Calculated properties

H2O on the Co(0001) surface covered by one monolayer of H occupying fcc threefold hollows, molecular adsorbate, areal density 1.19 nm⁻² | r2SCAN+rVV10 | shortest nonbonded distance from adsorbate O to surface Co: 3.33 Å | largest change in O-H bond length on adsorption: 0.002 Å